At the Boltzmann equation in PET-MAD, on a structure that the potential relaxed and DFT didn't level, rhombohedral TlCaI3 (R3c, rhombohedral) (temperature: 300) shows a mode-averaged relative phonon linewidth ⟨Γ/ω⟩ (MLFF + BTE, 300 K) of 9.60 %.
At the Boltzmann equation in PET-OMat, on a structure that the potential relaxed and DFT didn't level, monoclinic CsNiO2 (C2/c, monoclinic) (temperature: 300) shows a mode-averaged relative phonon linewidth ⟨Γ/ω⟩ (MLFF + BTE, 300 K) of 28.43 %.
At the Boltzmann equation in PET-MAD, on a structure that the potential relaxed and DFT didn't level, Cs3AsS3 (P21/c) (temperature: 300) shows a mode-averaged relative phonon linewidth ⟨Γ/ω⟩ (MLFF + BTE, 300 K) of 13.13 %.